DFT results

- PdWV6 (#69): PBEsol atomic volume 13 Å^3/atom
- HfTi2Pt4Sb4 (Aem2): PBEsol (remark: doubtful: it relaxed to a cell whose proportions differ from the given one's by over 8%) atomic volume 21 Å^3/atom
- ordered MgS0.625Se0.25Te0.125 (#156): PET-OMat-S (machine-learned potential) atomic volume 25 Å^3/atom
- AgAlF6 (#148), -1% uniaxial strain along [0001]: r²SCAN atomic volume 12 Å^3/atom